Calculated properties

free-standing α-Al2O3(0001) thin film (corundum, R-3c, 7 cation layers), indices on the 4.8×4.8×13.0 Å cell, (2×2) cell, no passivation, 2 Mg_Al and 1 V_O per 78 Å² supercell, dopants in the top cation layer by r2SCAN+rVV10 (remark: not checked against measurements) -> mean Δ bond vector, doped vs undoped, in cation layer 7 from the dopant-side face 0.00 Å